Calculated properties

At the r2SCAN+U level, CoCrF6 (space group I4/m) shows a net spin moment of 0.1 μ_B/atom.
According to r2SCAN+rVV10, RbCeSe2 (space group R-3m) has a net spin moment of 0.0 μ_B/atom.
According to r2SCAN+rVV10, AgNbRb2Se4 (space group Fddd) has a net spin moment of 0.0 μ_B/atom.
At the r²SCAN level, bismuth(III) oxybromide (BiOBr) (space group Pnma) shows a net spin moment of 0.0 μ_B/atom.
At the PBE level, U4Re7Si6 (space group Im-3m) shows a net spin moment of 0.1 μ_B/atom.
According to r2SCAN+U, AlBeMnO4 (space group P212121) has a net spin moment of 0.0 μ_B/atom.
At the r²SCAN level, thortveitite-type scandium digermanate shows a net spin moment of 0.0 μ_B/atom.
At the HSE06 level, AsGaSi2 (space group I-42d) shows a net spin moment of 0.0 μ_B/atom.
At the PBE level, Na4O3 (space group Pmna) shows a net spin moment of 0.0 μ_B/atom.
At the r²SCAN level, AuCuLiSn (space group P-3m1) shows a net spin moment of 0.0 μ_B/atom.
At the r²SCAN level, Cr2V3Se6 (space group C2/m) shows a net spin moment of 0.0 μ_B/atom.
At the HSE06 level, F3FrPd (space group R-3m) shows a net spin moment of 0.2 μ_B/atom.
At the r2SCAN+rVV10 level, AlCOSc (space group R-3m) shows a net spin moment of 0.0 μ_B/atom.
At the HSE06 level, LiFeO2 (space group Pnnm) shows a net spin moment of 0.0 μ_B/atom.
At the PBE level, RbLiZrF6 (space group F-43m) shows a net spin moment of 0.0 μ_B/atom.
At the r2SCAN+U+rVV10 level, Br6Tl4V (space group Im-3m) shows a net spin moment of 0.0 μ_B/atom.